First-principles data

reaction Hf(CH3O)(MeCp)(CH3)* → Hf(CH3O)(CH3)* + (MeCp)* on Hf/N-terminated HfN(100) by rev-vdW-DF2 (remark: this method puts whole depositions too far uphill) -> reaction energy at infinite separation of the adsorbed species 0.64 eV